Computed values

Task: estimate the GGA-PBEsol result for YSc3Ni4 in R-3m.
Answer: N(E) within ~0.4 eV of E_F 0.679 states/eV per atom

Q: What does rSCAN give for a sheet of PbSnTe2 in Amm2 (1 layer)?
A: The electron effective mass is 0.11 mₑ.

Task: estimate the r2SCAN+SOC result for monoclinic SrCuZn3 in C2/c.
Answer: N(E) within ~0.4 eV of E_F 0.488 states/eV per atom

Task: estimate the r²SCAN result for neutral antisite cobalt on the rhodium sublattice (CoRh) in tetragonal Rh4Co in I4/m (supercell of 30 atoms).
Answer: N(E) within ~0.4 eV of E_F 1.202 states/eV per atom, spin polarization ratio near the Fermi energy -6.83 %, net μ_spin per cell 24.17 Bohr magnetons and largest atomic spin magnetic moment 2.266 Bohr magnetons

Q: What does r²SCAN give for a neutral silver vacancy (VAg) (next to 2 Ag, 6 Ca and 1 Sr) in orthorhombic SrCaAg2 in Pmma (32-atom simulation cell, with respect to the elemental phases)?
A: The defect formation energy is 0.84 eV.

Q: What does MEAM (force field) give for rhombohedral FeCo2Ni2 in R-3m?
A: The volume is 11.2 A^3/atom.

Task: estimate the r²SCAN result for a (11-20)-oriented surface of rhombohedral Ru2Ni2Cu3 in R3m (slab thickness = 3.9 Å) (remark: doubtful).
Answer: work function Φ 4.31 eV

Q: What does TM give for a (111)-oriented surface of cubic Tl2PtCl6 in Fm-3m (slab thickness = 22.4 Å)?
A: The conduction band minimum below the vacuum level is 4.86 eV.

Task: estimate the r²SCAN result for neutral antisite tin on the zinc sublattice (SnZn) in tetragonal RuZnSn4 in I4/mcm (supercell of 24 atoms).
Answer: mean outward relaxation of the nearest neighbours around the defect 0.080 angstrom and largest displacement of a host atom 0.116 angstrom

Q: What does vdW-DF-cx give for the (001) surface of Ti3W in Cmcm (8.8 Å film)?
A: The N(E) within ~0.2 eV of E_F is 1.403 states/eV per atom.

Task: estimate the mBEEF result for rhombohedral Ta3NbMoS10 in R3m.
Answer: N(E) within ~0.4 eV of E_F 0.521 states/eV per atom

Q: What does GGA-PBEsol give for a (10-10)-oriented surface of hexagonal IrNi5 in P-62m (slab thickness = 11.3 Å)?
A: The surface energy is 2.51 J/m^2.

Q: What does rev-vdW-DF2 give for a sheet of Sn2S3Se in C2/m (2 layers)?
A: The VBM depth below vacuum is 6.39 eV.

Task: estimate the HSE result for a neutral zinc vacancy (VZn) (next to 2 S and 2 Te) in orthorhombic Zn3S2Te in Imm2 (supercell of 30 atoms).
Answer: calculated width of the largest electronic gap close to E_F 1.670 eV and calculated energy gap between occupied and unoccupied states 1.670 eV

Q: What does HSE give for rhombohedral KNbO3 in R-3?
A: The calculated energy band gap is 5.45 eV.

Q: What does HSE give for In3AsSSe2 in Pmn21?
A: The calculated direct band gap is 1.034 eV and the hole conductivity effective mass (directional harmonic mean) is 1.127 mₑ.